TlSc(SO4)2 (C2/m) was studied in r2SCAN shifted to the HSE06 gap, where its refractive index at 589 nm (along b) equals 1.68, its refractive index at 589 nm (at 17° from a) equals 1.68 and its refractive index at 589 nm (at 21° from c) equals 1.70.

RbY(TeO3)2 (Pnma) was studied in r2SCAN shifted to the HSE06 gap, where its refractive index at 589 nm (along a) equals 1.84, its refractive index at 589 nm (along b) equals 1.95 and its refractive index at 589 nm (along c) equals 1.90.

Eu2BiInO7 (Imma) was studied in r2SCAN shifted to the HSE06 gap, where its refractive index at 589 nm (along a) equals 2.32, its refractive index at 589 nm (along b) equals 2.24 and its refractive index at 589 nm (along c) equals 2.29.

Within r2SCAN+rVV10 shifted to the HSE06 gap, TiGeTe4 (Cmc21) is found to have a refractive index at 589 nm (along a) of 4.14, a refractive index at 589 nm (along b) of 3.86 and a refractive index at 589 nm (along c) of 5.05.

Within r2SCAN+rVV10 shifted to the HSE06 gap, C8H26Br6O4S4Te (P-1) is found to have a refractive index at 589 nm (at 37° from c) of 2.01, a refractive index at 589 nm (at 33° from b) of 2.05 and a refractive index at 589 nm (at 18° from a) of 2.06.

Within r2SCAN+rVV10 shifted to the HSE06 gap, C11H11F3N2O3S (P-1) is found to have a refractive index at 589 nm (at 27° from b) of 1.52, a refractive index at 589 nm (at 19° from a) of 1.74 and a refractive index at 589 nm (at 17° from c) of 1.86.

Within r2SCAN shifted to the HSE06 gap, Cu4(PO4)3 (P-1) is found to have a refractive index at 589 nm (nearly perpendicular to the ab plane) of 1.69, a refractive index at 589 nm (at 24° from b) of 2.35 and a refractive index at 589 nm (at 25° from a) of 2.26.

Within r2SCAN shifted to the HSE06 gap, EuCuSeF (P4/nmm) is found to have a refractive index at 589 nm (across c) of 2.71 and a refractive index at 589 nm (along c) of 2.50.

Bi2O2IBr (P4mm) was studied in r2SCAN+rVV10 shifted to the HSE06 gap, where its refractive index at 589 nm (across c) equals 2.79 and its refractive index at 589 nm (along c) equals 2.53.

PdNb2O6 (C2/c) was studied in r2SCAN shifted to the HSE06 gap, where its refractive index at 589 nm (along b) equals 2.32, its refractive index at 589 nm (at 18° from c) equals 2.37 and its refractive index at 589 nm (at 28° from a) equals 2.69.

Within r2SCAN+U shifted to the HSE06 gap, NiNbO4 (I41md) is found to have a refractive index at 589 nm (across c) of 3.62 and a refractive index at 589 nm (along c) of 3.85.

Within r2SCAN+U shifted to the HSE06 gap, Mg30MnFeO32 (P4/mmm) is found to have a refractive index at 589 nm (across c) of 1.75 and a refractive index at 589 nm (along c) of 1.77.

Within r2SCAN shifted to the HSE06 gap, TlBrO4 (Pnma) is found to have a refractive index at 589 nm (along a) of 1.89, a refractive index at 589 nm (along b) of 1.86 and a refractive index at 589 nm (along c) of 1.87.

KNiP3O9 (R3) was studied in r2SCAN+U shifted to the HSE06 gap, where its refractive index at 589 nm (across c) equals 1.55 and its refractive index at 589 nm (along c) equals 1.53.

MgBr2·H2O (Pnma) was studied in r2SCAN+rVV10 shifted to the HSE06 gap, where its refractive index at 589 nm (along a) equals 1.78, its refractive index at 589 nm (along b) equals 1.76 and its refractive index at 589 nm (along c) equals 1.76.

Within r2SCAN shifted to the HSE06 gap, Cu4Mo5O17 (P-1) is found to have a refractive index at 589 nm (at 35° from a) of 3.76, a refractive index at 589 nm (at 56° from c) of 3.89 and a refractive index at 589 nm (at 20° from b) of 4.34.